Calculated properties

monoclinic In2AlAsTe3 (Pm) by r2SCAN with spin-orbit coupling -> share of the conduction edge's spins on one axis in r2SCAN 96 %, spin splitting at the conduction edge in r2SCAN 8 meV, share of the valence edge's spins on one axis in r2SCAN 76 %, spin splitting at the valence edge in r2SCAN 25 meV, Rashba coefficient of the conduction edge in r2SCAN 0.54 eV Å
trigonal KPbSnH (P3m1) by r2SCAN with spin-orbit coupling -> share of the conduction edge's spins on one axis in r2SCAN 50 %, spin splitting at the conduction edge in r2SCAN 82 meV, spin splitting at the valence edge in r2SCAN 0.000 meV, Rashba coefficient of the conduction edge in r2SCAN 3.63 eV Å, Rashba coefficient of the valence edge in r2SCAN 0.04 eV Å
BiCuHgSe3 (Pc) by r2SCAN with spin-orbit coupling -> share of the conduction edge's spins on one axis in r2SCAN 77 %, spin splitting at the conduction edge in r2SCAN 30 meV, share of the valence edge's spins on one axis in r2SCAN 98 %, spin splitting at the valence edge in r2SCAN 12 meV, split-off energy of the valence edge in r2SCAN 0.340 eV
rhombohedral LiPbF3 (R3c) by r2SCAN with spin-orbit coupling -> share of the conduction edge's spins on one axis in r2SCAN 75 %, valley splitting of the valence edge in r2SCAN 0.000 meV
trigonal Pb3InS3Br (P3m1) by r2SCAN with spin-orbit coupling -> share of the conduction edge's spins on one axis in r2SCAN 99 %, spin splitting at the conduction edge in r2SCAN 182 meV, share of the valence edge's spins on one axis in r2SCAN 50 %, spin splitting at the valence edge in r2SCAN 17 meV, Rashba coefficient of the conduction edge in r2SCAN 1.92 eV Å
cinnabar-type mercury(II) selenide by r2SCAN with spin-orbit coupling -> share of the conduction edge's spins on one axis in r2SCAN 46 %, spin splitting at the conduction edge in r2SCAN 0.000 meV, share of the valence edge's spins on one axis in r2SCAN 45 %, spin splitting at the valence edge in r2SCAN 32 meV, Rashba coefficient of the conduction edge in r2SCAN 0.06 eV Å
orthorhombic Tl4Hg3F4 (Pmm2) by r2SCAN with spin-orbit coupling -> share of the conduction edge's spins on one axis in r2SCAN 67 %, spin splitting at the conduction edge in r2SCAN 2 meV, spin splitting at the valence edge in r2SCAN 3 meV, Rashba coefficient of the conduction edge in r2SCAN 0.14 eV Å, valley splitting of the valence edge in r2SCAN 3 meV
tetragonal silver mercuric iodide (I-4) by r2SCAN with spin-orbit coupling -> share of the conduction edge's spins on one axis in r2SCAN 50 %, valley splitting of the valence edge in r2SCAN 0.000 meV
TlBiSe2 (P3m1) by r2SCAN with spin-orbit coupling -> share of the conduction edge's spins on one axis in r2SCAN 50 %, spin splitting at the conduction edge in r2SCAN 78 meV, share of the valence edge's spins on one axis in r2SCAN 50 %, spin splitting at the valence edge in r2SCAN 69 meV, Rashba coefficient of the conduction edge in r2SCAN 1.83 eV Å
monoclinic Ag3TeI (Cc) by r2SCAN with spin-orbit coupling -> share of the conduction edge's spins on one axis in r2SCAN 71 %, spin splitting at the conduction edge in r2SCAN 37 meV, share of the valence edge's spins on one axis in r2SCAN 100 %, spin splitting at the valence edge in r2SCAN 227 meV, Rashba coefficient of the conduction edge in r2SCAN 0.69 eV Å
tetragonal copper tetraiodomercurate (I-4) by r2SCAN with spin-orbit coupling -> share of the conduction edge's spins on one axis in r2SCAN 50 %, overall share of the conduction edge's spins on one axis in r2SCAN 50 %, valley splitting of the valence edge in r2SCAN 0.000 meV
trigonal HfSeS (P3m1) by r2SCAN with spin-orbit coupling -> share of the conduction edge's spins on one axis in r2SCAN 69 %, spin splitting at the conduction edge in r2SCAN 1 meV, spin splitting at the valence edge in r2SCAN 0.000 meV, split-off energy of the valence edge in r2SCAN 0.386 eV, Rashba coefficient of the conduction edge in r2SCAN 0.06 eV Å
TlSbSe2 (P1) by r2SCAN with spin-orbit coupling -> share of the conduction edge's spins on one axis in r2SCAN 61 %, spin splitting at the conduction edge in r2SCAN 10 meV, spin splitting at the valence edge in r2SCAN 84 meV, Rashba coefficient of the conduction edge in r2SCAN 0.19 eV Å, valley splitting of the valence edge in r2SCAN 84 meV
rhombohedral TlPbSF (R3m) by r2SCAN with spin-orbit coupling -> share of the conduction edge's spins on one axis in r2SCAN 86 %, spin splitting at the conduction edge in r2SCAN 14 meV, share of the valence edge's spins on one axis in r2SCAN 50 %, spin splitting at the valence edge in r2SCAN 3 meV, Rashba coefficient of the conduction edge in r2SCAN 0.34 eV Å
trigonal LuAgPo2 (P3m1) by r2SCAN with spin-orbit coupling -> share of the conduction edge's spins on one axis in r2SCAN 50 %, spin splitting at the conduction edge in r2SCAN 35 meV, spin splitting at the valence edge in r2SCAN 1 meV, linear coefficient of the conduction edge's spin splitting in r2SCAN 2.20 eV Å, linear coefficient of the valence edge's spin splitting in r2SCAN 0.05 eV Å
defect chalcopyrite zinc indium telluride by r2SCAN with spin-orbit coupling -> share of the conduction edge's spins on one axis in r2SCAN 50 %, overall share of the conduction edge's spins on one axis in r2SCAN 50 %, valley splitting of the valence edge in r2SCAN 0.000 meV
Pb2InSe2Br (P3m1) by r2SCAN with spin-orbit coupling -> share of the conduction edge's spins on one axis in r2SCAN 50 %, spin splitting at the conduction edge in r2SCAN 202 meV, share of the valence edge's spins on one axis in r2SCAN 50 %, spin splitting at the valence edge in r2SCAN 78 meV, Rashba coefficient of the conduction edge in r2SCAN 2.97 eV Å
Zr3Pd4Bi4 (Amm2) by r2SCAN with spin-orbit coupling -> share of the conduction edge's spins on one axis in r2SCAN 52 %, spin splitting at the conduction edge in r2SCAN 23 meV, share of the valence edge's spins on one axis in r2SCAN 92 %, spin splitting at the valence edge in r2SCAN 8 meV, Rashba coefficient of the conduction edge in r2SCAN 0.64 eV Å
BiInSe2I (R3m) by r2SCAN with spin-orbit coupling -> share of the conduction edge's spins on one axis in r2SCAN 50 %, spin splitting at the conduction edge in r2SCAN 313 meV, share of the valence edge's spins on one axis in r2SCAN 50 %, spin splitting at the valence edge in r2SCAN 62 meV, linear coefficient of the conduction edge's spin splitting in r2SCAN 2.67 eV Å